YHfZr2 (P4/mmm) by hybrid DFT (HSE06) -> B0 75 GPa
Ag1 Al1 Cu1 Te3 (No. 1) by SevenNet-l3i5 (machine-learned potential) -> B0 41 GPa
Cl2 O2 Pb2 Zn1 (No. 12) by rVV10 -> B0 47 GPa
Al3 Ga2 In1 Sb6 (No. 156) by DFT (PBEsol) -> B0 50 GPa
Bi1 Li1 Pb1 (No. 129) by PET-OMAD-S+D3(BJ) (machine-learned potential) -> B0 43 GPa
Au5 Y1 (No. 191) by MACE-MPA-0 (machine-learned potential) -> B0 106 GPa
GaPbO3 (P-31m) by DFT (PBEsol) -> B0 73 GPa
Zr2P2O (C2/m) by DFT (PBEsol) -> B0 92 GPa
Cu1 Ni1 Ru2 (No. 25) by DFT (PBEsol) -> B0 261 GPa
AgCoIn2Bi2 (F222) by PET-OMat-S (machine-learned potential) -> B0 62 GPa
Au1 F6 Rb1 (No. 148) by BEEF-vdW -> B0 18 GPa
α-CaH2 by PET-OMAD-S (machine-learned potential) -> B0 48 GPa